With SevenNet-l3i5 (machine-learned potential), we obtain for a neutral vacancy on the Zr sublattice (VZr) (site 1 of 3) in Zr₃Ta₂Ti₃Si₈ (No. 6) (32-atom supercell, referenced to the pure elements) a formation energy of 3.56 eV.

With DFT (PBEsol), we obtain for a neutral vacancy on the O sublattice (VO) in Ba₂LaFeO₆ (No. 225) (30-atom supercell, referenced to the pure elements) (remark: not the ground state) a formation energy of 2.11 eV.

Calculations on a neutral Te-on-Y antisite defect (TeY) in La₃Y₂ScTe₆ (No. 12) (36-atom supercell, referenced to the pure elements) with r2SCAN meta-GGA yield a formation energy of 1.71 eV.

Calculations on a neutral interstitial O atom (Oᵢ) in Y₂Fe₃Al (No. 166) (24-atom supercell, referenced to the pure elements) with DFT (PBEsol) yield a formation energy of -3.32 eV.

With MACE-MPA-0 (machine-learned potential), we obtain for a neutral vacancy on the N sublattice (VN) in CaRhN (No. 131) (24-atom supercell, referenced to the pure elements) a formation energy of 1.81 eV.

Calculations on a neutral vacancy on the Pb sublattice (VPb) (site 4 of 4) in Pb₈SSe₇ (No. 47) (32-atom supercell, referenced to the pure elements) with r2SCAN+rVV10 (remark: doubtful) yield a formation energy of 2.32 eV.

Calculations on a neutral Fe-on-Hf antisite in MgHfFe4 (F-43m) (24-atom cell, from the pure elements) with SevenNet-l3i5 (machine-learned potential) yield a formation energy of 1.51 eV.

With r2SCAN+rVV10+SOC, we obtain for a neutral P-on-Zn antisite defect (PZn) (site 1 of 2) in Zn₂SiGeP₄ (No. 82) (40-atom supercell, referenced to the pure elements) (remark: doubtful: it includes the strain energy of another functional's geometry) a formation energy of 3.81 eV.

With MACE-MPA-0 (machine-learned potential), we obtain for a neutral Ta vacancy in Sc2TaRh9 (P4/mmm) (48-atom cell, from the pure elements) a formation energy of 4.59 eV.

With PET-OMAD-S (machine-learned potential), we obtain for a neutral N vacancy (next to 4 Al) in Ga2Al4N3As3 (P3m1) (36-atom cell, from the pure elements) a formation energy of 3.13 eV.

Calculations on a neutral Te interstitial in Ag2Te3Mo3O16 (C2) (24-atom cell, from the pure elements) with DFT (PBEsol) yield a formation energy of 3.85 eV.

Calculations on a neutral vacancy on the Zr sublattice (VZr) (14-fold site) in Zr₅Al₂Sn (No. 69) (32-atom supercell, referenced to the pure elements) with r2SCAN meta-GGA yield a formation energy of 2.59 eV.

With PET-MAD-S 1.6 (machine-learned potential), we obtain for neutral interstitial Pt (Ptᵢ) in La₂Pt₃NiAl₄ (No. 115) (30-atom supercell, referenced to the pure elements) a formation energy of -0.94 eV.

Calculations on a neutral vacancy on the Sc sublattice (VSc) in Sc₂CrSbO₈ (No. 65) (24-atom supercell, referenced to the pure elements) with r2SCAN meta-GGA (remark: doubtful) yield a formation energy of 13.84 eV.

Calculations on neutral interstitial Al (Alᵢ) in AlSbSe₄ (No. 12) (36-atom supercell, referenced to the pure elements) with r2SCAN+D3(BJ) yield a formation energy of -2.67 eV.

With r2SCAN meta-GGA, we obtain for a neutral Ir-on-Sn antisite defect (IrSn) (4-fold site) in Sr₂Ir₄ZnSn₃ (No. 115) (30-atom supercell, referenced to the pure elements) a formation energy of 1.36 eV.